Calculated properties

Formula & Space group & Case & Functional & Remark & Result & experimental value \\
\hline
ordered Sc0.5In0.25Al0.25N & C2/m & - & PBEsol & - & bulk elastic modulus 204 GPa & - \\
TiW & Cmmm & (001) plane strained biaxially by -3% & PBEsol & - & lowest Γ-point phonon frequency excluding acoustic modes (imaginary reported as negative) 151.1 cm^-1 & - \\
FeNbTe4 & P2/m & - & LDA & - & net magnetization 0.2 μB per atom & - \\
PtBrCl & Cc & +1.5% (010) biaxial strain, out-of-plane dimension fixed & HSE06@PBE & - & calculated band-gap energy 2.0 eV & - \\
tantalum pentoxide & Cmmm & (100) plane strained biaxially by +2% & PBEsol & - & energy difference ΔE with respect to the unstrained lattice 16.13 meV per atom; mean in-plane stress (negative in compression) 9.242 GPa & - \\
ordered Sn0.5Ge0.5Te & R-3m & [1-100], [0001] shear strain component = +6.75% & PET-OMAD-S (machine-learned potential) & - & energy difference ΔE with respect to the unstrained lattice 20.52 meV per atom; σ_shear 3.481 GPa & - \\
CuPt-ordered InAs0.5Sb0.5 & R3m & - & PBEsol & - & formation enthalpy -0.1 eV per atom & - \\
WC-type NbN & P-6m2 & +1% biaxial strain in the (0001) plane & PET-MAD-S 1.6 (machine-learned potential) & - & lowest Γ-point phonon frequency excluding acoustic modes (imaginary reported as negative) 493.1 cm^-1 & - \\
Pb2ZnReO6 & Fm-3m & fixed Ba2ZnReO6 cell & PBE & - & electronic density of states near the Fermi level (within about 0.2 eV) 0.405 states/eV per atom; electron spin polarization in an energy window around E_F 44.28 %; largest local spin magnetic moment μ_spin 0.500 μ_B & - \\
ordered NiSi0.25Ge0.75 & Pm & - & PBEsol & - & electronic density of states near the Fermi level (within about 0.2 eV) 0.297 states/eV per atom & - \\
ordered ZnSe0.5Te0.5 & P3m1 & - & GW (G0W0 from PBEsol) & - & calculated min. direct gap 1.288 eV & ZnSe0.5Te0.5 (alloy, F-43m): band gap = 2.3 eV \\
HgCuTa2O6 & R32 & - & PBE & doubtful: it includes the strain energy of another functional's geometry & formation enthalpy -1.8 eV per atom & - \\